Calculated properties

r²SCAN run on wurtzite GaN, N vacancy defect, charge state +1 (remark: such values missed their lab check, which had only other elements) finished: Ga 2p ΔBE (initial state, defective minus perfect crystal, 3-atom average at 1.9 Å from the defect center) = 0.98 eV, initial-state Ga 2p core-level binding energy shift relative to the pristine crystal for an atom 2.0 Å from the defect center = 1.04 eV
r²SCAN run on zinc-blende GaAs [F-43m], defect pair of a Ga vacancy defect and a Sn substitutional on Ga, charge state -2 (remark: such values missed their lab check, which had only other elements; one k-point can split like atoms by about 0.3 eV) finished: Ga 2p ΔBE (initial state, defective minus perfect crystal, 2-atom average at 3.4 Å from the defect center) = -0.51 eV, initial-state Ga 2p core-level binding energy shift relative to the pristine crystal for an atom 3.5 Å from the defect center = -0.56 eV, Ga 2p ΔBE (initial state, defective minus perfect crystal, 2-atom average at 4.4 Å from the defect center) = -0.61 eV, Ga 2p ΔBE (initial state, defective minus perfect crystal, 4-atom average at 5.2 Å from the defect center) = -0.61 eV, initial-state Ga 2p core-level binding energy shift relative to the pristine crystal for an atom 5.8 Å from the defect center = -0.58 eV